{"formula": "monoclinic Sc5Ir6Sn", "sg": "C2/m", "case": "neutral Ir antisite on the Sc site (Ir_Sc) (site 2 of 3), supercell of 24 atoms", "xc": "r²SCAN", "density of electronic states g(E) within roughly 0.4 eV on either side of the Fermi level [states/eV per atom]": 0.424}
{"formula": "tetragonal CaNiAgGe", "sg": "P4/nmm", "case": "Si substituting for Ge (Si_Ge), on 1 of 8 sublattice sites", "xc": "r²SCAN", "density of electronic states g(E) within roughly 0.4 eV on either side of the Fermi level [states/eV per atom]": 0.565}
{"formula": "trigonal MgScGa", "sg": "P31m", "case": "Cd substituting for Ga (Cd_Ga) (next to 6 Mg and 3 Sc), on 1 of 9 sublattice sites", "xc": "HSE06", "density of electronic states g(E) within roughly 0.4 eV on either side of the Fermi level [states/eV per atom]": 0.249}
{"formula": "triclinic PdGaF6", "sg": "P-1", "case": "neutral missing Ga atom (V_Ga), supercell of 32 atoms", "xc": "AM05", "density of electronic states g(E) within roughly 0.4 eV on either side of the Fermi level [states/eV per atom]": 0.530}
{"formula": "tetragonal WCoGe2Si2", "sg": "P4/mmm", "case": "neutral missing Ge atom (V_Ge), supercell of 24 atoms", "xc": "optB88-vdW", "density of electronic states g(E) within roughly 0.4 eV on either side of the Fermi level [states/eV per atom]": 0.320}
{"formula": "tetragonal AgGaSn2", "sg": "P4/mmm", "case": "Ge substituting for Sn (Ge_Sn), 25% Ge doping", "xc": "HSE06", "density of electronic states g(E) within roughly 0.4 eV on either side of the Fermi level [states/eV per atom]": 0.315}
{"formula": "Zr6C2NSe3", "sg": "C2/m", "xc": "HSE06", "density of electronic states g(E) within roughly 0.4 eV on either side of the Fermi level [states/eV per atom]": 0.341}
{"formula": "tetragonal Ag4Zn5", "sg": "I4/mmm", "case": "Ni substituting for Zn (Ni_Zn) (next to 4 Ag and 8 Zn), on 1 of 15 sublattice sites", "xc": "AM05", "density of electronic states g(E) within roughly 0.4 eV on either side of the Fermi level [states/eV per atom]": 0.287}
{"formula": "CoPtNiSi3", "sg": "R3m", "xc": "mBEEF", "density of electronic states g(E) within roughly 0.4 eV on either side of the Fermi level [states/eV per atom]": 0.457}
{"formula": "TaNb2Mo2Si10", "sg": "Fmmm", "case": "neutral Nb-on-Mo antisite, 45-atom cell", "xc": "PBEsol", "density of electronic states g(E) within roughly 0.4 eV on either side of the Fermi level [states/eV per atom]": 0.282}
{"formula": "monoclinic TiNbSe4", "sg": "C2/m", "xc": "GFN1-xTB (tight binding)", "density of electronic states g(E) within roughly 0.4 eV on either side of the Fermi level [states/eV per atom]": 1.328}
{"formula": "IrIn3", "sg": "P42/mnm", "case": "Al substituting for In (8-fold site), 1 in 24", "xc": "PBEsol", "density of electronic states g(E) within roughly 0.4 eV on either side of the Fermi level [states/eV per atom]": 0.294}
{"formula": "tetragonal ZrV2B2", "sg": "I4/mmm", "xc": "r²SCAN", "density of electronic states g(E) within roughly 0.4 eV on either side of the Fermi level [states/eV per atom]": 0.495}
{"formula": "B11 TiAg", "case": "Au substituting for Ti (Au_Ti), on 1 of 16 sublattice sites", "xc": "HISS", "density of electronic states g(E) within roughly 0.4 eV on either side of the Fermi level [states/eV per atom]": 0.361}
{"formula": "trigonal Sc3CoGa3Ge2", "sg": "P31m", "case": "Al substituting for Ge (Al_Ge), on 1 of 6 sublattice sites", "xc": "r²SCAN", "density of electronic states g(E) within roughly 0.4 eV on either side of the Fermi level [states/eV per atom]": 0.297}
{"formula": "tetragonal Y2CoNiB2N2", "sg": "P-4m2", "case": "neutral Co antisite on the Ni site (Co_Ni), supercell of 32 atoms", "xc": "LDA", "density of electronic states g(E) within roughly 0.4 eV on either side of the Fermi level [states/eV per atom]": 0.288}
{"formula": "monoclinic MnPtRhPd6", "sg": "Cm", "xc": "LDA", "remark": "not the ground state", "density of electronic states g(E) within roughly 0.4 eV on either side of the Fermi level [states/eV per atom]": 1.396, "spin polarization P close to the Fermi level [%]": 16.52, "maximum spin magnetic moment on a single atom [μ_B]": 3.615}
{"formula": "Ta3NbW8", "sg": "P3m1", "xc": "GAM", "density of electronic states g(E) within roughly 0.4 eV on either side of the Fermi level [states/eV per atom]": 0.555}
{"formula": "monoclinic PdIn2", "sg": "C2/m", "case": "Sn substituting for In (Sn_In) (11-fold site), on 1 of 24 sublattice sites", "xc": "HSE06", "density of electronic states g(E) within roughly 0.4 eV on either side of the Fermi level [states/eV per atom]": 0.309}
{"formula": "orthorhombic Sr2Au", "sg": "Pnnm", "case": "neutral missing Sr atom (V_Sr), supercell of 24 atoms", "xc": "PBEsol", "density of electronic states g(E) within roughly 0.4 eV on either side of the Fermi level [states/eV per atom]": 0.593}
{"formula": "PuZn2", "sg": "Fd-3m", "xc": "r2SCAN+SOC", "density of electronic states g(E) within roughly 0.4 eV on either side of the Fermi level [states/eV per atom]": 1.198, "maximum spin magnetic moment on a single atom [μ_B]": 5.118, "maximum on-site orbital magnetic moment (absolute value) [μ_B]": 1.552}
{"formula": "IrPt4Ni7", "sg": "P-3m1", "case": "Co substituting for Ni (site 1 of 4), 14.3% Co", "xc": "HSE06", "remark": "doubtful: the cell isn't fully relaxed", "density of electronic states g(E) within roughly 0.4 eV on either side of the Fermi level [states/eV per atom]": 0.430, "spin polarization P close to the Fermi level [%]": -25.64, "total magnetic moment per cell [μ_B]": 10.1, "maximum spin magnetic moment on a single atom [μ_B]": 2.265}
{"formula": "cubic SrPdAg4", "sg": "F-43m", "case": "neutral missing Sr atom (V_Sr), supercell of 24 atoms", "xc": "r²SCAN", "density of electronic states g(E) within roughly 0.4 eV on either side of the Fermi level [states/eV per atom]": 0.270}
{"formula": "CaScSb", "sg": "P4/nmm", "xc": "GAM", "density of electronic states g(E) within roughly 0.4 eV on either side of the Fermi level [states/eV per atom]": 0.981}
{"formula": "tetragonal Hf3Sc3Ru4Ga2", "sg": "I4/mmm", "xc": "TM", "density of electronic states g(E) within roughly 0.4 eV on either side of the Fermi level [states/eV per atom]": 0.306}
{"formula": "rhombohedral CuS2", "sg": "R-3m", "case": "neutral S antisite on the Cu site (S_Cu), supercell of 24 atoms", "xc": "PBEsol", "density of electronic states g(E) within roughly 0.4 eV on either side of the Fermi level [states/eV per atom]": 0.359}
{"formula": "Pt3Cu5", "sg": "Cmmm", "case": "neutral Cu-on-Pt antisite (next to 8 Cu and 4 Pt), 32-atom cell", "xc": "r²SCAN", "density of electronic states g(E) within roughly 0.4 eV on either side of the Fermi level [states/eV per atom]": 0.584}
{"formula": "hexagonal Hf4ZnGeC2", "sg": "P-6m2", "case": "Ti substituting for Hf (Ti_Hf) (site 2 of 2), on 1 of 16 sublattice sites", "xc": "HSE06", "density of electronic states g(E) within roughly 0.4 eV on either side of the Fermi level [states/eV per atom]": 0.303}
{"formula": "tetragonal BaIn2Sb", "sg": "P4mm", "case": "neutral missing Sb atom (V_Sb), supercell of 32 atoms", "xc": "LDA", "density of electronic states g(E) within roughly 0.4 eV on either side of the Fermi level [states/eV per atom]": 0.369}
{"formula": "TaPbSeS", "sg": "C2/m", "xc": "rev-vdW-DF2", "density of electronic states g(E) within roughly 0.4 eV on either side of the Fermi level [states/eV per atom]": 0.369}
{"formula": "monoclinic Au2Ag12In5", "sg": "C2/m", "xc": "r²SCAN", "density of electronic states g(E) within roughly 0.4 eV on either side of the Fermi level [states/eV per atom]": 0.267}
{"formula": "cubic MgHfPd2", "sg": "Fm-3m", "case": "Mn substituting for Hf (Mn_Hf), on 1 of 8 sublattice sites", "xc": "r²SCAN", "density of electronic states g(E) within roughly 0.4 eV on either side of the Fermi level [states/eV per atom]": 0.544, "spin polarization P close to the Fermi level [%]": -2.12, "total magnetic moment per cell [μ_B]": 4.254, "maximum spin magnetic moment on a single atom [μ_B]": 4.377}